Simulation summary

Pb3CdZr5 (space group P63/mcm, No. 193) (r²SCAN geometry) was studied in r²SCAN, where its a-axis ρ₀λ figure of merit in the constant-mean-free-path approximation equals 45.7 ×10⁻¹⁶ Ω m², its product of bulk resistivity and electron mean free path for current along c, with constant mean free path equals 11.7 ×10⁻¹⁶ Ω m² and its constant-mean-free-path ρλ (harmonic mean over the three principal axes) equals 23.2 ×10⁻¹⁶ Ω m².

Within HSE, PtLuAs (space group P63/mmc, No. 194) (r²SCAN geometry) is found to have an a-axis ρ₀λ figure of merit in the constant-mean-free-path approximation of 45.1 ×10⁻¹⁶ Ω m², a product of bulk resistivity and electron mean free path for current along c, with constant mean free path of 17.4 ×10⁻¹⁶ Ω m² and a constant-mean-free-path ρλ (harmonic mean over the three principal axes) of 29.4 ×10⁻¹⁶ Ω m².

Within r2SCAN with spin–orbit coupling, Sn3GaHf5 (space group P63/mcm, No. 193) (r²SCAN geometry) is found to have an a-axis ρ₀λ figure of merit in the constant-mean-free-path approximation of 31.1 ×10⁻¹⁶ Ω m², a product of bulk resistivity and electron mean free path for current along c, with constant mean free path of 14.1 ×10⁻¹⁶ Ω m² and a constant-mean-free-path ρλ (harmonic mean over the three principal axes) of 22.2 ×10⁻¹⁶ Ω m².

Within LAK, Rh2Sb (space group Pnma) (r2SCAN structure, axes b < a < c) is found to have an a-axis ρ₀λ figure of merit in the constant-mean-free-path approximation of 27.0 ×10⁻¹⁶ Ω m², a (ρ₀λ)_b, constant mean free path of 20.4 ×10⁻¹⁶ Ω m², a product of bulk resistivity and electron mean free path for current along c, with constant mean free path of 17.8 ×10⁻¹⁶ Ω m² and a constant-mean-free-path ρλ (harmonic mean over the three principal axes) of 21.1 ×10⁻¹⁶ Ω m².

Within LAK, Ni2CaGe2 (space group I4/mmm, No. 139) (r²SCAN geometry) is found to have an a-axis ρ₀λ figure of merit in the constant-mean-free-path approximation of 9.04 ×10⁻¹⁶ Ω m², a product of bulk resistivity and electron mean free path for current along c, with constant mean free path of 11.7 ×10⁻¹⁶ Ω m² and a constant-mean-free-path ρλ (harmonic mean over the three principal axes) of 9.77 ×10⁻¹⁶ Ω m².

Within GGA-PBEsol, NiLaSi2 (space group Cmcm, No. 63) (r2SCAN-relaxed structure, c < a < b) is found to have an a-axis ρ₀λ figure of merit in the constant-mean-free-path approximation of 13.6 ×10⁻¹⁶ Ω m², a (ρ₀λ)_b, constant mean free path of 24.8 ×10⁻¹⁶ Ω m², a product of bulk resistivity and electron mean free path for current along c, with constant mean free path of 11.7 ×10⁻¹⁶ Ω m² and a constant-mean-free-path ρλ (harmonic mean over the three principal axes) of 15.1 ×10⁻¹⁶ Ω m².

Sn7La3 (space group Cmmm, No. 65) (crystal structure from r2SCAN, cell edges a, c, b in order of increasing length) was studied in LAK, where its a-axis ρ₀λ figure of merit in the constant-mean-free-path approximation equals 19.9 ×10⁻¹⁶ Ω m², its (ρ₀λ)_b, constant mean free path equals 30.7 ×10⁻¹⁶ Ω m², its product of bulk resistivity and electron mean free path for current along c, with constant mean free path equals 23.1 ×10⁻¹⁶ Ω m² and its constant-mean-free-path ρλ (harmonic mean over the three principal axes) equals 23.8 ×10⁻¹⁶ Ω m².

Within r2SCAN with spin–orbit coupling, IrPdB (space group Fdd2) (r2SCAN structure, axes c < a < b) is found to have an a-axis ρ₀λ figure of merit in the constant-mean-free-path approximation of 15.7 ×10⁻¹⁶ Ω m², a (ρ₀λ)_b, constant mean free path of 28.2 ×10⁻¹⁶ Ω m², a product of bulk resistivity and electron mean free path for current along c, with constant mean free path of 15.4 ×10⁻¹⁶ Ω m² and a constant-mean-free-path ρλ (harmonic mean over the three principal axes) of 18.3 ×10⁻¹⁶ Ω m².